DFT results

At the PBEsol level, a neutral platinum vacancy (V_{Pt}) in Mg4IrPtSi2 (space group P-6m2) (32 atoms/cell) shows an average DOS within approximately ±0.4 eV of the Fermi level of 0.224 states/eV per atom.

According to PBEsol+DMFT, the (110) facet of full-Heusler TiCo2Ge (slab thickness = 6.1 Å) has a calculated E_g of 0.0 eV.